compound, symmetry, case, method, result
La3FeSiS7, #173, "(11-20)-oriented surface, La-terminated, with La and S beneath", r2SCAN meta-GGA, γ_surf 0.9 J/m²
MgAl2TiO6, #146, "aluminum-site silicon, Wyckoff 3a (0, 0, 0.21), at the chemical potential limit that most favors the defect", r2SCAN with HSE06 band edges, charge-state +1 formation energy (E_F at the VB maximum) -2.95 eV; charge-state 0 formation energy (E_F at the VB maximum) 1.44 eV
Ga2SiSe, I-42d, "(101) surface, ending in half a plane of Ga over Se, from the bulk band edges", r2SCAN meta-GGA, ionization energy 5.0 eV
Zn3BeS4, #215, "(1 0 0)-oriented surface, terminated by a half layer of Zn, with 2 S beneath, from the bulk band edges", r2SCAN meta-GGA, ionization energy 5.8 eV
MgTiN2, #141, "(1 0 0)-oriented surface, MgTiN2-terminated, with MgTiN2 beneath", r2SCAN meta-GGA, γ_surf 1.1 J/m²
beta-molybdenum disilicide, -, "(10-10)-oriented surface, terminated by a half layer of Si, with Si beneath, from the bulk band edges", HSE06 hybrid DFT, electron affinity (EA) 3.8 eV
La3Ga5TaO14, #150, "(10-10)-oriented surface, Ga-terminated, with O beneath", r2SCAN meta-GGA, work function φ 5.3 eV
La3AgSiSe7, #173, "silicon-site phosphorus, in the growth regime where the defect forms most readily", r2SCAN with HSE06 band edges, defect formation enthalpy with the Fermi energy at midgap 0.27 eV